Computed values

With PBE, we obtain for a (11-20)-oriented ordered Si$_{0.5}$Ge$_{0.5}$ surface (R-3m, No. 166) (film thickness: 9.9 Å, termination: H) an E$_{vac}$ − E$_{CBM}$ of 3.61 eV. Calculations on ordered Hf$_{0.5}$Zr$_{1.5}$CN (Cmmm, No. 65) with optB88-vdW yield a density of states within about 0.4 eV of the Fermi energy of 0.253 states/eV per atom and an E$_{mix}$ (ref. HfZr$_3$N$_4$ and HfZr$_3$C$_4$, both Cmmm) of -47.06 meV/atom. With rSCAN, we obtain for a (010)-oriented ordered Al$_{0.5}$Ga$_{0.5}$As surface (Cm, No. 8) (t$_{film}$ = 9.9 Å) a VBM depth below vacuum of 5.61 eV. With PBE, we obtain for Pd$_5$AlI$_2$ (I4/mmm, No. 139) a calculated band gap E$_g$ of 0.00 eV. Calculations on the (010) surface of Sr3Fe2O5 (Immm) (3.8 Å film) with r²SCAN yield a VBM depth below vacuum of 2.48 eV. Calculations on GdAgS$_2$ (R3m, No. 160) with PBE (remark: doubtful: the gap is so narrow that the bands may be inverted) yield an average electron effective mass of 0.33 m0. Calculations on MoReS$_4$ (Cm, No. 8) with LDA yield a density of states within about 0.2 eV of the Fermi energy of 0.418 states/eV per atom. Calculations on a neutral nitrogen interstitial in ordered In$_{0.75}$Ga$_{0.125}$Al$_{0.125}$N (P3m1, No. 156) (32-atom host supercell) with LDA yield a maximum host-atom displacement of 0.953 Å.